DFT results

At the DFT-r2SCAN level, slip by 1/6[11-2] on (111) in Ir (space group Fm-3m) (under 3% compressive strain along the plane's normal, counting the work against that constant stress) shows a slip vector length of 1.570 Å.
According to DFT-r2SCAN, slip by 1/2[110] on (001) in Cu3Pt (space group Pm-3m) (between atomic planes 1.84 Å apart) has a slip vector length of 2.605 Å.
According to DFT-r2SCAN, the γ-line for a rigid shift of 1/2[1-10] on the (111) plane of indium phosphide (space group F-43m, #216) (on the shuffle plane, slip plane compressed equibiaxially by 2%) has a slip vector length of 4.093 Å.
According to DFT-r2SCAN, the γ-line for a rigid shift of 1/2[1-10] on the (111) plane of scandium trialuminide (space group Pm-3m, #221) (interlayer gap 2.34 Å at the cut, equibiaxial tensile strain of 2% within the slip plane) has a slip vector length of 2.948 Å.
At the DFT-r2SCAN level, [001](110) slip in rhodium aluminide (space group Pm-3m, #221) (ε_∥ = −2% (biaxial, in-plane, tension positive)) shows a slip vector length of 2.919 Å.
At the DFT-r2SCAN level, the γ-line for a rigid shift of 1/3[1-100] on the (0001) plane of gallium nitride (space group P63mc, #186) (glide-set plane, stretched 3% along the slip-plane normal, with the work term of that constant normal stress included in the energy) shows a slip vector length of 1.838 Å.
At the DFT-r2SCAN level, the γ-line for a rigid shift of 1/2[1-10] on the (110) plane of zinc selenide (space group F-43m, #216) shows a slip vector length of 4.007 Å.
According to DFT-r2SCAN, slip by [100] on (010) in ZrSi2 (space group Cmcm) (between atomic planes 1.54 Å apart, axes c < a < b) has a slip vector length of 3.688 Å.
At the DFT-r2SCAN level, slip by [100] on (001) in NiSi2 (space group Fm-3m) (between atomic planes 1.39 Å apart, under 2% compressive biaxial strain in the plane) shows a slip vector length of 5.278 Å.
At the DFT-r2SCAN level, [100](001) slip in titanium disilicide (space group Cmcm, #63) (cut between adjacent atomic planes with a spacing of 1.78 Å, lattice constants ordered as a < c < b) shows a slip vector length of 3.527 Å.
At the DFT-r2SCAN level, the γ-line for a rigid shift of 1/2[1-10] on the (111) plane of gallium phosphide (space group F-43m, #216) (shuffle set, p = 2×10²⁰ cm⁻³) shows a slip vector length of 3.855 Å.
According to DFT-r2SCAN, the γ-line for a rigid shift of 1/2[1-10] on the (111) plane of carbon (space group Fd-3m, #227) (shuffle-set slip, in-plane biaxial strain of +2% (positive = tensile)) has a slip vector length of 2.568 Å.
According to DFT-r2SCAN, the γ-line for a rigid shift of 1/2[1-10] on the (110) plane of aluminum arsenide (space group F-43m, #216) has a slip vector length of 4.016 Å.
According to DFT-r2SCAN, the γ-line for a rigid shift of 1/3[2-1-10] on the (0001) plane of silicon carbide (space group P63mc, #186) (4H stacking, shuffle-set slip, normal compression set by 3% strain and held constant, its mechanical work counted in the energy) has a slip vector length of 3.078 Å.
According to DFT-r2SCAN, the γ-line for a rigid shift of 1/2[1-10] on the (111) plane of cadmium telluride (space group F-43m, #216) (shuffle-set slip) has a slip vector length of 4.637 Å.
At the DFT-r2SCAN level, the γ-line for a rigid shift of 1/3[-1-123] on the (11-22) plane of aluminum nitride (space group P63mc, #186) (d = 1.01 Å between the atomic planes on either side of the cut) shows a slip vector length of 5.869 Å.
At the DFT-r2SCAN level, the γ-line for a rigid shift of 1/2[1-10] on the (111) plane of gallium arsenide (space group F-43m, #216) (shuffle set, p = 2×10²⁰ cm⁻³) shows a slip vector length of 4.008 Å.
At the DFT-r2SCAN level, [100](001) slip in cobalt disilicide (space group Fm-3m, #225) (interlayer gap 1.30 Å at the cut, equibiaxial tensile strain of 2% within the slip plane) shows a slip vector length of 5.422 Å.
According to DFT-r2SCAN, the γ-line for a rigid shift of 1/3[1-100] on the (0001) plane of rhenium (space group P63/mmc, #194) (ε_⊥ = +3% (tension positive), energies as enthalpies at the resulting constant normal stress) has a slip vector length of 1.593 Å.
According to DFT-r2SCAN, [010](101) slip in iridium monosilicide (space group Pnma, #62) (slip between adjacent atomic layers 1.69 Å apart, cell setting with b < a < c) has a slip vector length of 3.259 Å.
According to DFT-r2SCAN, the γ-line for a rigid shift of 1/6[11-2] on the (111) plane of zinc sulfide (space group F-43m, #216) (glide-set plane, 2% in-plane biaxial compression) has a slip vector length of 2.157 Å.
According to DFT-r2SCAN, the γ-line for a rigid shift of 1/6[11-2] on the (111) plane of palladium (space group Fm-3m, #225) (ε_∥ = −2% (biaxial, in-plane, tension positive)) has a slip vector length of 1.564 Å.